Task: estimate the GGA-PBE result for the (110) zincblende FeN surface [F-43m] (6.0 Å thick film) (remark: doubtful).
Answer: surface formation energy 1.38 J/m^2

When Au (Fm-3m) is measured, the mean surface energy is 1.41 J/m² (near melting point).
Q: What does PBE+D3(BJ) give for the (111) body-centered cubic Au surface (4.8 Å thick film) (remark: doubtful: it includes the strain energy of another functional's geometry)?
A: The surface formation energy is 1.47 J/m^2.

Q: What does GGA-PBE give for the (101) surface of ThCr2Si2-type SrCo2P2 [I4/mmm] (3.5 Å film) (remark: doubtful: it includes the strain energy of another functional's geometry)?
A: The surface formation energy is 1.18 J/m^2.

Q: What does DFT-LDA give for the (11-20) trigonal ZrCrCN surface [P3m1] (9.1 Å thick film) (remark: doubtful: it includes the strain energy of another functional's geometry)?
A: The surface formation energy is 1.34 J/m^2.

Q: What does PBEsol+D3(BJ) give for the (10-10) surface of wurtzite ZnS [P63mc] (10.0 Å film) (remark: doubtful: it includes the strain energy of another functional's geometry)?
A: The surface formation energy is 0.70 J/m^2.

Q: What does GGA-PBEsol give for the (001) orthorhombic SnC surface [Pnnm] (3.5 Å thick film)?
A: The surface formation energy is 0.71 J/m^2.

Task: estimate the PET-OMAD-S (machine-learned potential) result for the (0001) rhombohedral Li₅Sn₂ surface [R-3m] (19.8 Å thick film).
Answer: surface formation energy 0.78 J/m^2

Task: estimate the PET-OMAD-S (machine-learned potential) result for the (010) surface of TaNbB2 [Amm2] (6.5 Å film).
Answer: surface formation energy 3.91 J/m^2